DFT results

BaNiGe(100) surface (space group Pnma, #62), slab thickness = 8.8 Å
functional: PET-MAD-S 1.6 (machine-learned potential)
surface energy σ: 0.8 J m⁻²

Ti₂PbN (space group R3̄m, #166)
functional: BEEF-vdW
density of states N(E) averaged over approximately EF ± 0.4 eV: 0.657 states/eV per atom